First-principles data

[HISS] monoclinic GaIn3P3As (space group Cm): average volume per atom = 24.4 A^3/atom
[DFT (PBEsol)] CaMgSbH (space group P4/nmm): formation energy from the elements = -0.65 eV/atom
[hybrid DFT (HSE06)] L12 Ir3Ti (space group Pm-3m), at p = 10 GPa: calculated bandgap = 0.00 eV
[DFT (r2SCAN)] tetragonal Ag3Au (space group I4/mmm): D(E) averaged from about 0.2 eV below to about 0.2 eV above EF = 0.254 states/eV per atom, ⟨vF⟩ = 13.28 10⁵ m/s